Calculated properties

At the HSE06 hybrid DFT level, BiSbV$_{2}$O$_{8}$ in Pnc2, #30 shows a formation energy of -1.96 eV per atom. According to r2SCAN meta-GGA, BeZnSn$_{2}$As$_{4}$ in I$\bar{4}$, #82 has a formation energy of -0.26 eV per atom. According to HSE06 hybrid DFT, Mn$_{2}$CoNi$_{3}$Au$_{2}$N in Fmm2, #42 (remark: doubtful: it includes the strain energy of another functional's geometry) has a formation energy of -0.13 eV per atom. At the SG4 level, Ba$_{2}$ZnHg$_{3}$Al$_{2}$Ge$_{2}$ in C2, #5 (remark: doubtful: it includes the strain energy of another functional's geometry) shows a formation energy of -0.38 eV per atom. At the r2SCAN meta-GGA level, In$_{4}$Bi$_{2}$SeS$_{7}$ in Cm, #8 shows a formation energy of -0.54 eV per atom. At the DFT-LDA level, Pb4GeTe5 in I4 (remark: doubtful: it includes the strain energy of another functional's geometry) shows a formation energy of -0.28 eV per atom. At the BEEF-vdW level, CrPd$_{4}$Au$_{4}$ in I4/mmm, #139 (remark: not the ground state; doubtful: it includes the strain energy of another functional's geometry) shows a formation energy of -0.07 eV per atom. According to MS0, Cs$_{2}$Zn$_{2}$STe$_{2}$ in C2/m, #12 (remark: doubtful: it includes the strain energy of another functional's geometry) has a formation energy of -0.88 eV per atom. According to PET-OMat-S (machine-learned potential), Cr$_{2}$InCl$_{6}$ in P$\bar{3}$1m, #162 has a formation energy of -1.19 eV per atom. At the r2SCAN meta-GGA level, Ca2Cu3 in P-3m1 shows a formation energy of -0.08 eV per atom. According to WC, the cesium rubidium magnesium iodide CsRbMgI4 in I4mm, no. 107 has a formation energy of -1.49 eV per atom. According to r2SCAN meta-GGA, Sc2HfIn3 in P4/mmm has a formation energy of -0.44 eV per atom. According to SOGGA, Na$_{2}$CN$_{2}$ in C2/m, #12 (remark: doubtful: it includes the strain energy of another functional's geometry) has a formation energy of -0.46 eV per atom. According to BLYP, La3RuIn in P63/mmc (remark: doubtful: it includes the strain energy of another functional's geometry) has a formation energy of -0.42 eV per atom. At the r2SCAN+SOC level, BaAg2Al in P63/mmc (remark: doubtful: it includes the strain energy of another functional's geometry) shows a formation energy of -0.26 eV per atom. According to MACE-MPA-0 (machine-learned potential), Fe$_{12}$Pd$_{3}$Pt in Im$\bar{3}$m, #229 has a formation energy of 0.03 eV per atom.